Simulation summary

| Compound | Symmetry | Method | Remark | Highest zone-center phonon frequency [cm⁻¹] |
|---|---|---|---|---|
| K2PbSnAs2 | P3m1 | PET-MAD-S 1.6+D3(BJ) (machine-learned potential) | without LO-TO splitting | 207 |
| Ca2MgAu | P4/mmm | PBEsol | without LO-TO splitting | 191 |
| Mg3RuPd2Sn3 | P-62m | PBEsol | without LO-TO splitting | 256 |
| Cr2ZrS4 | C2/m | PET-OMat-S (machine-learned potential) | without LO-TO splitting | 351 |
| rubidium aluminate | I-42d, no. 122 | SevenNet-l3i5 (machine-learned potential) | without LO-TO splitting | 849 |
| Ti2Ni2Sn | P42/mnm, no. 136 | MACE-MPA-0 (machine-learned potential) | without LO-TO splitting | 249 |
| Ti2Cr | I4/mmm, no. 139 | PET-OMat-S (machine-learned potential) | without LO-TO splitting | 277 |
| SrAu6Ge | R-3m, no. 166 | PBEsol | without LO-TO splitting | 229 |
| Hf2NiCu3Al2 | P3m1 | MACE-MPA-0 (machine-learned potential) | without LO-TO splitting | 323 |
| MgZrTiO5 | C2/m, no. 12 | PBEsol | without LO-TO splitting | 752 |
| MoCo2Al | Fm-3m, no. 225 | PBEsol | without LO-TO splitting | 331 |
| ordered Cd0.2Hg0.8S0.2Te0.8 | Imm2, no. 44 | Stillinger-Weber (force field) | without LO-TO splitting | 341 |
| CsNa2Bi | P-3m1, no. 164 | PBEsol | without LO-TO splitting | 158 |
| ScZrRuCo | F-43m, no. 216 | PBEsol | without LO-TO splitting | 258 |
| Co3PdNi | Cmcm | PBEsol | without LO-TO splitting | 286 |
| CsNa2CuS2 | I4/mmm, no. 139 | PBEsol | without LO-TO splitting | 425 |
| ordered Mg0.25Cd0.25Zn0.5Te | R3m, no. 160 | PBEsol | without LO-TO splitting | 274 |
| TaCuGe | Pnma | PET-OMAD-S (machine-learned potential) | without LO-TO splitting | 268 |
| Sc6Ru5Co | Immm, no. 71 | PBEsol | without LO-TO splitting | 291 |
| Sc2Ni2Zn | Immm, no. 71 | PBEsol | without LO-TO splitting | 280 |
| Ti6In2O | Fm-3m | PBEsol | without LO-TO splitting | 434 |
| SrIrPdGa2 | P4/nmm, no. 129 | PBEsol | without LO-TO splitting | 223 |
| Cs2PbSn2Te4 | C2/m, no. 12 | PBEsol | without LO-TO splitting | 161 |
| GaAlBAs3 | Imm2, no. 44 | PBEsol | without LO-TO splitting | 581 |
| LaIrAuGa2 | P4/nmm, no. 129 | PBEsol | without LO-TO splitting | 233 |
| Ti6Ta2Mo | P-3, no. 147 | PBEsol | without LO-TO splitting | 254 |
| TiRu3Al2 | Cmmm, no. 65 | PBEsol | without LO-TO splitting | 344 |
| MgPtAgGa | F-43m, no. 216 | PET-OMAD-S (machine-learned potential) | without LO-TO splitting | 269 |
| Mn5Rh | P-62m | PBEsol | without LO-TO splitting | 281 |
| K2HOCl | P21/m, no. 11 | PBEsol | without LO-TO splitting | 3647 |
| ordered PbS0.75Se0.25 | P21/m, no. 11 | PBEsol | without LO-TO splitting | 219 |
| Rb2RhCo2S4 | Fmmm, no. 69 | PBEsol | without LO-TO splitting | 398 |